Calculated properties

compound  space group  method  result
CuAu-ordered Ga0.5Al0.5As  -  r²SCAN  per-atom electron population of the occupied As(4p) states 3.8; normalized first moment of the occupied As 4p projected density of states about the VBM -2.75 eV
Al5 Mg1 Y6  Cmmm, #65  r²SCAN  per-atom electron population of the occupied Y(4d) states 2.3; occupied Y 4d band center relative to the Fermi level -1.89 eV; per-atom electron population of the occupied Al(3p) states 2.3; occupied Al 3p band center relative to the Fermi level -2.05 eV
Mg1 Mn4 Zr1  F-43m, #216  r²SCAN  per-atom electron population of the occupied Zr(4d) states 3.5; occupied Zr 4d band center relative to the Fermi level -1.72 eV; per-atom electron population of the occupied Mn(3d) states 5.7; occupied Mn 3d band center relative to the Fermi level -2.68 eV
Zr3Pd4Sb4  Pm  r²SCAN  per-atom electron population of the occupied Sb(5p) states 3.6; occupied Sb 5p band center relative to the Fermi level -3.65 eV
Mn1 Pd4 V1  Pmmm, #47  r²SCAN  per-atom electron population of the occupied V(3d) states 3.7; occupied V 3d band center relative to the Fermi level -1.79 eV; per-atom electron population of the occupied Mn(3d) states 5.4; occupied Mn 3d band center relative to the Fermi level -3.26 eV; per-atom electron population of the occupied Pd(4d) states 9.3; occupied Pd 4d band center relative to the Fermi level -3.10 eV
Bi5 Co1 Fe4 O15  P1, #1  r2SCAN+U  per-atom electron population of the occupied Fe(3d) states 5.7; normalized first moment of the occupied Fe 3d projected density of states about the VBM -5.20 eV; per-atom electron population of the occupied O(2p) states 5.1; normalized first moment of the occupied O 2p projected density of states about the VBM -2.58 eV
Pt3IrO8  P63mc  r²SCAN  per-atom electron population of the occupied Pt(5d) states 7.6; normalized first moment of the occupied Pt 5d projected density of states about the VBM -4.21 eV; per-atom electron population of the occupied Ir(5d) states 6.7; normalized first moment of the occupied Ir 5d projected density of states about the VBM -3.22 eV; per-atom electron population of the occupied O(2p) states 4.8; normalized first moment of the occupied O 2p projected density of states about the VBM -4.71 eV
Sr3LaFe2Ta2O12  P1  r2SCAN+U  per-atom electron population of the occupied La(5d) states 1.1; normalized first moment of the occupied La 5d projected density of states about the VBM -4.66 eV; per-atom electron population of the occupied La(4f) states 0.2; normalized first moment of the occupied La 4f projected density of states about the VBM -3.65 eV; per-atom electron population of the occupied Fe(3d) states 5.9; normalized first moment of the occupied Fe 3d projected density of states about the VBM -5.47 eV
CrFe4Pt  F-43m  r²SCAN  per-atom electron population of the occupied Cr(3d) states 4.9; occupied Cr 3d band center relative to the Fermi level -2.41 eV; per-atom electron population of the occupied Fe(3d) states 6.7; occupied Fe 3d band center relative to the Fermi level -2.75 eV; per-atom electron population of the occupied Pt(5d) states 9.0; occupied Pt 5d band center relative to the Fermi level -3.75 eV
NaBi3V2O10  P1  r²SCAN  per-atom electron population of the occupied O(2p) states 4.9; normalized first moment of the occupied O 2p projected density of states about the VBM -2.46 eV
Au8 Ba3 Sn3  C2/m, #12  r²SCAN  per-atom electron population of the occupied Ba(5p) states 6.0; occupied Ba 5p band center relative to the Fermi level -13.65 eV; per-atom electron population of the occupied Au(5d) states 9.7; occupied Au 5d band center relative to the Fermi level -4.50 eV; per-atom electron population of the occupied Sn(5s) states 1.7; occupied Sn 5s band center relative to the Fermi level -7.30 eV
Na2NiVS4  P-1  r²SCAN  per-atom electron population of the occupied Ni(3d) states 8.6; normalized first moment of the occupied Ni 3d projected density of states about the VBM -2.27 eV; per-atom electron population of the occupied V(3d) states 3.8; normalized first moment of the occupied V 3d projected density of states about the VBM -3.15 eV; per-atom electron population of the occupied S(3p) states 4.7; normalized first moment of the occupied S 3p projected density of states about the VBM -3.33 eV
C10H9Br4N3Pt  P21/m, #11  r2SCAN+rVV10  per-atom electron population of the occupied Pt(5d) states 8.1; normalized first moment of the occupied Pt 5d projected density of states about the VBM -3.89 eV; per-atom electron population of the occupied C(2p) states 2.6; normalized first moment of the occupied C 2p projected density of states about the VBM -5.21 eV; per-atom electron population of the occupied N(2p) states 3.3; normalized first moment of the occupied N 2p projected density of states about the VBM -5.87 eV
In2 Pd4 Y3  C2/m, #12  r²SCAN  per-atom electron population of the occupied Y(4d) states 1.9; occupied Y 4d band center relative to the Fermi level -2.40 eV; per-atom electron population of the occupied Pd(4d) states 9.3; occupied Pd 4d band center relative to the Fermi level -3.37 eV; per-atom electron population of the occupied In(5s) states 1.2; occupied In 5s band center relative to the Fermi level -6.11 eV
jarlite-type Na2Sr7Al6F34  -  r²SCAN  per-atom electron population of the occupied Al(3p) states 0.5; normalized first moment of the occupied Al 3p projected density of states about the VBM -3.16 eV; per-atom electron population of the occupied F(2p) states 5.7; normalized first moment of the occupied F 2p projected density of states about the VBM -1.67 eV
Er2 Hf1 S5  Pnma, #62  r²SCAN  per-atom electron population of the occupied Er(5d) states 1.8; per-atom electron population of the occupied Hf(5d) states 2.6; per-atom electron population of the occupied S(3p) states 4.7; normalized first moment of the occupied S 3p projected density of states about the VBM -2.62 eV
Ba1 O6 Sb1 V1  P-31c, #163  r²SCAN  per-atom electron population of the occupied Sb(5p) states 1.0; normalized first moment of the occupied Sb 5p projected density of states about the VBM -4.08 eV; per-atom electron population of the occupied O(2p) states 5.0; normalized first moment of the occupied O 2p projected density of states about the VBM -1.87 eV
Ge2 Ir4 Sc1  P42/mnm, #136  r²SCAN  per-atom electron population of the occupied Ge(4p) states 2.9; occupied Ge 4p band center relative to the Fermi level -4.90 eV
Sc1 Y1 Zn4  P6/mmm, #191  r²SCAN  per-atom electron population of the occupied Y(4d) states 2.5; occupied Y 4d band center relative to the Fermi level -1.86 eV; per-atom electron population of the occupied Sc(3d) states 2.3; occupied Sc 3d band center relative to the Fermi level -1.67 eV; per-atom electron population of the occupied Zn(3d) states 9.9; occupied Zn 3d band center relative to the Fermi level -7.29 eV
Cu7 Ni4 Rh1  P-1, #2  r²SCAN  per-atom electron population of the occupied Ni(3d) states 8.9; occupied Ni 3d band center relative to the Fermi level -1.67 eV; per-atom electron population of the occupied Rh(4d) states 8.6; occupied Rh 4d band center relative to the Fermi level -2.49 eV; per-atom electron population of the occupied Cu(3d) states 9.8; occupied Cu 3d band center relative to the Fermi level -2.91 eV
Cu2 Fe1 Se4  Imma, #74  r²SCAN  per-atom electron population of the occupied Cu(3d) states 9.6; occupied Cu 3d band center relative to the Fermi level -2.90 eV; per-atom electron population of the occupied Fe(3d) states 6.3; occupied Fe 3d band center relative to the Fermi level -3.94 eV; per-atom electron population of the occupied Se(4p) states 4.6; occupied Se 4p band center relative to the Fermi level -3.35 eV
C2H7N7  Pnma, #62  r2SCAN+rVV10  per-atom electron population of the occupied C(2p) states 2.6; normalized first moment of the occupied C 2p projected density of states about the VBM -4.36 eV; per-atom electron population of the occupied H(1s) states 0.6; normalized first moment of the occupied H 1s projected density of states about the VBM -5.59 eV; per-atom electron population of the occupied N(2p) states 3.5; normalized first moment of the occupied N 2p projected density of states about the VBM -3.89 eV
Bi1 Br1 Mn1 Se2  Pnma, #62  r2SCAN+rVV10  per-atom electron population of the occupied Bi(6s) states 1.9; normalized first moment of the occupied Bi 6s projected density of states about the VBM -10.46 eV; per-atom electron population of the occupied Bi(6p) states 2.3; per-atom electron population of the occupied Mn(3d) states 5.3; normalized first moment of the occupied Mn 3d projected density of states about the VBM -2.78 eV; per-atom electron population of the occupied Se(4p) states 4.7
Zr2NiPdCu2Ga2  P-4m2  r²SCAN  per-atom electron population of the occupied Zr(4d) states 3.2; occupied Zr 4d band center relative to the Fermi level -2.62 eV; per-atom electron population of the occupied Ni(3d) states 8.8; occupied Ni 3d band center relative to the Fermi level -1.93 eV; per-atom electron population of the occupied Pd(4d) states 9.2; occupied Pd 4d band center relative to the Fermi level -3.73 eV